Within r2SCAN, the (001) face of monoclinic Be2Mn2Al3Rh5Se16 (P2, #3) is found to have an ionization energy of 5.66 eV.
Within Boltzmann equation in PET-MAD, on a structure that the potential relaxed and DFT didn't, cubic BeSc2S4 (Fd-3m, #227) (temperature: 300, grain: 20) is found to have a relative coherence contribution to the lattice thermal conductivity at 300 K (BTE, machine-learned potential) of 2.44 %, a four-phonon scattering fraction for heat-carrying phonons at 300 K (BTE, MLIP) of 4.8 %, a phonon mean free path at which the normalized cumulative κ_L reaches 0.5 (BTE with an MLFF, T = 300 K) of 55.4 nm, a lattice contribution to the a-axis thermal conductivity at 300 K (MLFF + BTE) of 12.21 W m-1 K-1, a MLIP-based phonon thermal conductivity in the b direction at 300 K from Boltzmann transport theory of 12.21 W m-1 K-1 and a κ_ph ∥ c (300 K, BTE, ML potential) of 12.21 W m-1 K-1.
Within r²SCAN+rVV10, monoclinic Cu2Ga4Te7 (C2, #5) is found to have a volume of 28.5 Å³ per atom.
orthorhombic NaSi2N3 (Cmc21, #36) was studied in r²SCAN+rVV10, where its bulk modulus B_0 equals 202 GPa.
tetragonal HfPd2Ag3 (P4/nmm, #129) was studied in r2SCAN, where its ρ_calc equals 11.81 g/cm^3, its E_hull (compound itself excluded from the hull) equals 40 meV/atom, its cohesive energy (E_coh) equals 4.25 eV/atom and its N(E_F) equals 0.35 per eV per atom.
Within r²SCAN+rVV10, the (111) face of cubic Sc2GaAl (Fm-3m, #225) is found to have a workfunction of 3.88 eV.
monoclinic Ge4SeS7 (C2/c, #15) was studied in optB86b-vdW, where its calculated band gap equals 1.07 eV.
The (21-30) face of hexagonal SiB (P63/mmc, #194) was studied in r2SCAN (remark: perhaps lowered by a distortion), where its surface energy σ equals 0.13 J/m^2.
triclinic PbBi6O12 (P1, #1) was studied in HSE06, where its calculated min. direct gap equals 1.88 eV and its calculated E_g^SOC equals 1.70 eV.
hexagonal ScBeSi (P63/mmc, #194) was studied in PBEsol, where its resistivity of a square wire of width 8 nm at 300 K equals 29.1 μΩ·cm.
Within r²SCAN+rVV10, rhombohedral NaInSnP2 (R3m, #160) is found to have a bulk modulus B_0 of 44 GPa.
orthorhombic Zn2Ni11O13 (Immm, #71) was studied in r²SCAN+U, where its phonon mean free path at 50% cumulative lattice thermal conductivity at 300 K (BTE, r2SCAN+U) equals 179.1 nm and its four-phonon scattering fraction for heat-carrying modes at 300 K from the Boltzmann transport equation with r2SCAN+U equals 6.3 %.
monoclinic Si3O6At (C2/m, #12) was studied in r²SCAN+rVV10, where its ρ_calc equals 3.32 g/cm^3 and its E_hull (compound itself excluded from the hull) equals 56 meV/atom.
Within G0W0@r²SCAN, cubic TiNiSb (F-43m, #216) is found to have a G0W0 electron lifetime at 2 eV of 1.2 fs, an electron IMFP at 2 eV (G0W0) of 0.6 nm, an electron IMFP at 5 eV (G0W0) of 0.8 nm, a G0W0 quasiparticle lifetime of holes 2 eV below the Fermi level of 8.3 fs and a hot-hole inelastic mean free path λ_h at 2 eV from one-shot GW of 2.0 nm.
Within r²SCAN+DMFT at 600 K with no U on the anions, paramagnetic, at long wavelengths, monoclinic YTiO3 (Cc, #9) (double counting: following, bands: r2scan, kelvin: 600, wavelength: 633) is found to have a long-wavelength refractive index from DMFT of 2.56.
orthorhombic Li7V2O6F3 (Cmcm, #63) was studied in harmonic phonons (r²SCAN+U, with PBEsol+U's Born charges), where its lowest optical phonon frequency at Γ from r2SCAN+U (negative if imaginary) equals 52 cm⁻¹, its average vibrational frequency from r2SCAN with a Hubbard U correction equals 387 cm⁻¹, its r2SCAN+U ZPE equals 71.9 meV/atom, its maximum phonon frequency (r2SCAN+U) equals 919 cm⁻¹ and its harmonic volumetric heat capacity at 298 K (r2SCAN+U) equals 3.15 MJ/(m³·K).